First-principles data

atomic N adsorbed on 4H-SiC(0001), with one OH on each top Si atom, coverage 1.02 per nm² by rev-vdW-DF2//r²SCAN+rVV10 (remark: not checked against measurements; an idealized termination; at best metastable, as a reacted form is lower in r2SCAN+rVV10) => adsorption energy E$_{ads}$ (negative = exothermic) -0.08 eV, adsorption energy relative to ½ N$_{2}$ 5.08 eV
amorphous InGaZnO4 (cooled at 3 K/ps), Zn atom (bonded to 4 O at 1.92 to 2.06 Å), defect-free, quenched sample 5 by r²SCAN (remark: such values missed their lab check; a learned potential made the glass) => ⁶⁷Zn NMR quadrupolar coupling parameter C_Q 24.7 MHz, EFG tensor asymmetry 0.35
amorphous Al2O3 with 7.2 OH per nm², butanal adsorbed, 1.11 nm² cell, gas at 10 Pa by transition-state theory on ωB97M-V//r²SCAN+rVV10 (remark: not checked against measurements; includes a surface proton's move; one patch of a glass that a learned potential made; the slab has a lower form) => log10 of the equilibrium fractional coverage by the intact molecule at 250 °C, ignoring reactions -3.1
the gas-phase reaction GaH2(tBu) → GaH3 + Me2C=CH2 by CCSD(T)//PBE0-D3(BJ) (remark: the same calculation in ωB97M-V missed its lab check) => single-step barrier height in enthalpy at 298 K 135.1 kJ mol⁻¹
SiO$_{2}$/Si$_{3}$N$_{4}$, Si atom (bonded to 1 H at 1.46 Å and 3 N at 1.72 to 1.75 Å; 6.8 Å into the amorphous Si3N4 from the interface) in a stack by r²SCAN ΔSCF on HSE06 geometries (remark: atoms' shifts narrowly missed their lab check; one small model of the interface; the frozen core made Si's shifts 12% too large in test molecules) => Si 2p CLS vs. mean BE inside a-Si$_{3}$N$_{4}$ -0.54 eV
bixbyite In$_{2}$O$_{3}$, F interstitial complexed with the H interstitial ($\mathrm{F_{i}}$–$\mathrm{H_{i}}$), charge 0, C1 symmetry, atom: the defect's H, with 1 O as neighbours by r²SCAN => H···O distance to the nearest acceptor that the O–H bond points toward 1.91 Å, O···O distance to the nearest acceptor that the O–H bond points toward 2.64 Å, O-H···O angle to the nearest acceptor that the O-H bond points toward 129 deg
the transition state of the gas-phase ligand exchange BCl3 + Al(CH3)3 → BCl2CH3 + Al(CH3)2Cl, singlet path by ωB97X-D3(BJ) => Al-Cl distance (forming bond) 2.49 Å, MBO of the forming Al–Cl bond 0.34
amorphous SiO$_{2}$ surface with OH at an areal density of 4.1 nm⁻², C atom (in C6H14NSi; bonded to 2 H, N and C; one of 2 alike) of the adsorbed product of the step O-H* + SiMe3(NC4H8) → O-SiMe2(NC4H8)* + CH4, coverage 0.69 per nm² by PBEsol ΔSCF on r²SCAN+rVV10 geometries (remark: not checked against measurements; one small patch, and a learned potential made the glass; the surface is metastable, as it has a lower form; the product may have lower forms) => core-level C 1s binding-energy shift (relative to C bonded to 2 H, N and C in gaseous SiMe3(NC4H8)) -0.06 eV
splitting of chemisorbed SiFI$_{2}$ into adsorbed SiFI and an iodine adatom on Si-terminated NiSi$_{2}$(111) by optB88-vdW//rev-vdW-DF2 (remark: not checked against measurements) => energy of reaction with all species adsorbed separately -0.04 eV
the reaction Mo(PhEt)2* → Mo(cyclo[C(CHCH3)CHCHCHCHCH])(PhEt)* + H* on Mo(110) precovered with 4.6 O per nm², 1.75 nm² cell, PhEt: ethylbenzene by RPBE//rev-vdW-DF2 (remark: the reactant is unbound in this method, so this means little) => barrier height from the adsorbed reactant to the transition state 0.37 eV
SiGe (F-43m) with 6.25% of the Ge atoms replaced by In (1.5×10²¹ cm⁻³), ordered alloy, periodic array of neutral dopants, at the undoped r2SCAN lattice, no spin-orbit coupling by HSE06 on r²SCAN geometries (remark: not checked against measurements) => Fermi level penetration into the valence band (rigid bands of the pure host, same hole density) 0.446 eV, DOS at the Fermi level in the rigid-band approximation (undoped host, same hole density) 5.4e+21 per eV per cm³
N$_{2}$O on Si(100)-(2×1) with each dimer atom capped by a single Cl, coverage 0.85 per nm², intact by ωB97M-V//r²SCAN+rVV10 (remark: not checked against measurements; at best metastable, as a reacted form is lower in r2SCAN+rVV10) => adsorption energy E$_{ads}$ (negative = exothermic) -0.16 eV
amorphous Si$_{3}$N$_{4}$ film surface with NH$_{2}$ and NH site densities of 4.3 and 4.3 nm⁻², respectively, reaction N-H* + PH2(tBu) → N-PH2* + isobutane (PH2(tBu) = (tert-butyl)phosphine), 1.16 nm² cell by r²SCAN+rVV10 (remark: this method missed its lab check on barriers; its edge-sharing tetrahedra may be unusually reactive; one patch of a glass that a learned potential made; the slab has a lower form) => activation barrier relative to the adsorbed state 2.73 eV, TS energy relative to separated reactants 2.20 eV
gas-phase reaction SnCl2(C2H4) → SnCl2 + C2H4 by a collision-limit estimate on ωB97M-V//PBE0-D3(BJ) (remark: not checked against measurements; a ligand is only loosely held; at the collision or kT/h limit) => log₁₀ of the upper-bound high-pressure-limit rate coefficient in s⁻¹ at 200 °C 13.0
gas-phase dissociative ionization e⁻ + GaMePh → GaPh⁺ + CH3 + 2 e⁻ by r²SCAN-D4//ωB97X-D3(BJ) (remark: not checked against measurements) => thermochemical threshold E$_{th}$(0 K) 8.90 eV
gaseous Mo(CO)2(NH3), name: amminedicarbonylmolybdenum by ωB97M-V without VV10//ωB97X-D3(BJ) (remark: a ground state's spin is unsure) => total dipole moment 8.35 D